| Formula | Space group | Functional | Remark | Result |
|---|---|---|---|---|
| KScP2S6 | Fdd2 | r2SCAN+rVV10 | elastically unstable | elastic modulus c44 10.5 GPa; elastic modulus c55 -5.6 GPa; elastic modulus c66 12.1 GPa |
| BiZn2SbO6 | R3 | DFT (r2SCAN) | - | elastic modulus c11 256 GPa; elastic modulus c12 122 GPa; elastic modulus c13 76.9 GPa; elastic modulus c33 103 GPa; elastic modulus c44 47.2 GPa; elastic modulus c14 -3.7 GPa |
| triclinic C12H9ClFNO3 | P-1 | r2SCAN+rVV10 | - | elastic modulus c45 1.8 GPa; elastic modulus c46 0.1 GPa; elastic modulus c56 -0.3 GPa |
| orthorhombic Mg3 Zn1 | Cmcm | DFT (r2SCAN) | - | elastic modulus c11 66.3 GPa; elastic modulus c12 33.9 GPa; elastic modulus c13 29.9 GPa; elastic modulus c22 81.4 GPa; elastic modulus c23 27.3 GPa; elastic modulus c33 96.3 GPa |